Q: What does r2SCAN meta-GGA give for Mo replacing W adjacent to interstitial H in tungstenite (tungsten(IV) sulfide) in P63/mmc, hexagonal (2H polytype, at the measured lattice, charge 0, Cs symmetry, local vibrational mode: the 2nd highest of 4, a bend or wag of H across its bond to S)?
A: The proportion of the vibrational mode's kinetic energy localised on the hydrogen of the defect is 0.96, the fractional contribution to the kinetic energy of the mode from one sulfur atom located 1.40 Å from the defect hydrogen is 0.04 and the polar angle θ of the displacement relative to c (defect H) is 43 deg.